Computed values

| Crystal | Space group | System | Theory | Remark | Result |
|---|---|---|---|---|---|
| D03 Fe$_{3}$Si | - | -3.6% uniaxial strain along [110] | PBEsol+DMFT | - | largest lasting magnetic moment of any d shell in the paramagnetic regime 2.275 Bohr magnetons; instantaneous d-shell moment (maximum over sites) 2.567 Bohr magnetons |
| YBiOS$_{2}$ | Ima2, #46 | - | mBEEF | - | volume 21 Å^3/atom |
| Ti$_{8}$Fe$_{2}$ZnCd | I4/mmm, #139 | - | GGA-PBEsol | - | volume 15 Å^3/atom |
| Li$_{2}$MgCdAs$_{2}$ | P-4m2, #115 | on the lattice of Li2MgCdP2 | MN15-L | - | theoretical band gap 1.3 eV |
| Ba$_{2}$Sr$_{2}$Bi$_{2}$O | I4/mmm, #139 | - | HSE12+SOC | - | Debye characteristic temperature from elastic data 196.2 K |
| MnPd2In | Fm-3m | -0.75% biaxial strain in the (001) plane | PBEsol+DMFT | - | largest lasting magnetic moment of any d shell in the paramagnetic regime 4.019 Bohr magnetons; instantaneous d-shell moment (maximum over sites) 4.096 Bohr magnetons |
| Y$_{2}$Si | I4/mcm, #140 | - | MACE-MPA-0 (machine-learned potential) | - | wavenumber of the lowest-lying optical phonon at the Brillouin zone centre (negative if imaginary) -139.4 cm⁻¹ |
| LiFeCl$_{4}$ | I-4, #82 | - | GGA-PBEsol | - | harmonic mean of the directional hole effective masses 2.241 m₀; VRH shear modulus G 2.64 GPa; Hill Young's modulus E$_{H}$ 6.49 GPa; elastic modulus C$_{11}$ 6.26 GPa; elastic modulus C$_{12}$ 0.75 GPa; elastic modulus C$_{13}$ 4.41 GPa |
| Ba$_{2}$Au | P-3m1, #164 | - | r²SCAN | - | resistivity ρ at 300 K 35 uOhm cm |
| LaYO$_{3}$ | P-3m1, #164 | 2 + 2 superlattice | HSE06+BSE | - | refractive index at 589 nm including excitonic effects 2.153 |
| GaAl$_{2}$BAs$_{4}$ | Amm2, #38 | - | AK13 | - | average electron effective mass 0.20 m₀ |
| CaHN | Pnma, #62 | on the lattice of SrHN | GW (G₀W₀@PBE) | - | theoretical min. direct gap 2.937 eV |
| SrAuSn | P6$_{3}$/mmc, #194 | - | MACE-MPA-0 (machine-learned potential) | without LO-TO splitting | ω$_{max}$(Γ) 134 cm⁻¹ |
| Al2AsSb | P-4m2 | +2.4% biaxial strain in the (001) plane | GGA-PBEsol | - | E$_{strained}$ − E$_{unstrained}$ 8.044 meV atom⁻¹; mean in-plane stress σ$_{∥}$ (positive = tensile) 2.035 GPa |
| Cu2CdSiSe4 | Pmn21 | +2% uniaxial strain along [100], other dimensions held | GGA-PBEsol | - | E$_{strained}$ − E$_{unstrained}$ 2.788 meV atom⁻¹; axial stress under uniaxial loading (tensile positive) 2.018 GPa |
| MoPt$_{2}$ | I4/mmm, #139 | - | GGA-PBEsol | - | E$_{f}$ -0.2 eV/atom |
| ScTa5 | P-62m | - | M06-SX | - | theoretical band gap 0.0 eV |
| SrMg$_{2}$H$_{6}$ | P4/mmm, #123 | at 12 GPa | r²SCAN | - | a-axis lattice constant 3.514 angstrom; unit-cell edge length c 7.609 angstrom; calculated density 2.514 g/cm^3; average nearest-neighbour interatomic distance 1.873 angstrom; shortest center-to-vertex distance in the Sr coordination polyhedron 2.406 angstrom; longest Sr–X distance (X = first-shell neighbor) 2.485 angstrom |
| Sr$_{4}$SbAs | P4/mmm, #123 | - | GGA-PBEsol | - | B$_{0}$ 33 GPa |
| In$_{3}$GaO$_{6}$ | R3, #146 | - | HSE | - | theoretical band gap 3.1 eV |
| Mg$_{2}$Zn$_{2}$STe$_{3}$ | Pmm2, #25 | +3% uniaxial strain along [100] | OFR2 | - | volume 28 Å^3/atom |
| Al3P2As | Cm | - | r²SCAN | - | harmonic mean of the directional hole effective masses 0.328 m₀ |
| LaCoP | I41md | +0.8% biaxial strain in the (001) plane | GGA-PBEsol | - | near-Fermi-level density of states (DOS, window half-width ≈ 0.2 eV) 1.023 states/eV per atom; E$_{strained}$ − E$_{unstrained}$ 1.404 meV atom⁻¹; mean in-plane stress σ$_{∥}$ (positive = tensile) 1.470 GPa |
| TiPdSi$_{2}$ | Pmn2$_{1}$, #31 | - | r²SCAN | - | resistivity ρ at 300 K 110 uOhm cm |